Simulation summary

Task: estimate the r2SCAN on HSE06 geometries result for the silicon–oxygen complex (Si_B–O_N) in cubic BN (charge +1, spin 1/2, about Cs symmetry, nucleus: N with 3 B at 1.56 to 1.57 Å and 1 Si at 1.69 Å, 3.09 Å from the atom with the most spin, mean of 2 alike) (remark: this charge is never the stable one).
Answer: quadrupole coupling eQVzz/h of ¹⁴N -0.67 MHz and net spin on the atom (in its Voronoi cell) 0.022 electrons

Q: What does r2SCAN on HSE06 geometries give for Mg on Al's site next to a vacancy of Al in wurtzite AlN (space group P63mc) (charge 0, spin 1, about Cs symmetry, nucleus: N with 2 Al at 1.85 Å and 1 Mg at 2.02 Å, 3.5 Å from the atom with the most spin) (remark: the ground state is unsure; may be spin-contaminated)?
A: The quadrupole coupling eQVzz/h of ¹⁴N is 6.66 MHz and the net spin on the atom (in its Voronoi cell) is -0.768 electrons.

Task: estimate the r2SCAN on HSE06 geometries result for the yttrium–nitrogen complex (Y_Ge–N_O) in hexagonal GeO₂ (charge 0, spin 1, about C1 symmetry, nucleus: N with 1 Ge at 1.87 Å and 1 Y at 2.56 Å, part of the defect and with the most spin).
Answer: quadrupole coupling eQVzz/h of ¹⁴N -3.58 MHz and net spin on the atom (in its Voronoi cell) 1.848 electrons

Task: estimate the r2SCAN on HSE06 geometries result for the manganese–lithium complex (Mn_Ga–Li_Ga) in gallium nitride (GaN) (charge 0, spin 1, about Cs symmetry, nucleus: N with 1 Mn at 1.71 Å, 2 Ga at 2.00 Å and 1 Li at 2.27 Å, 1.71 Å from the atom with the most spin).
Answer: quadrupole coupling eQVzz/h of ¹⁴N 0.98 MHz and net spin on the atom (in its Voronoi cell) -0.009 electrons